the (010) Ca<sub>2</sub>MgMoO<sub>6</sub> surface (#14) (terminated by O over O) was studied in r²SCAN, where its surface formation energy equals 1.16 J m-2.